crystal; case; method; remark; ⁴⁷Ti isotropic hyperfine coupling constant [MHz]
baddeleyite-type HfO₂; Ti_Hf, charge -2, spin 1, about C1 symmetry, nucleus: Ti with 7 O at 2.14 to 2.34 Å, part of the defect and with the most spin; DD-PBE0 on HSE06 geometries; "transition-metal guests' couplings missed their lab check; much of the isotropic part may be the PAW potential's error; the orbital term is left out, and may be large"; 39.3